Compound  System  Theory  Smallest Fe–Cl Wiberg bond index (WBI)  Largest Wiberg index of any bond between iron and chlorine  Wiberg index W_Fe–OH  Fe–Ow Wiberg bond index (min)  Largest Fe–water Wiberg bond order
[FeCl2(OH)(H2O)2](aq)  distorted trigonal bipyramidal, sextet  ωB97M-V/SMD//B3LYP-D4 with no outer waters  0.50  0.51  0.63  0.14  0.21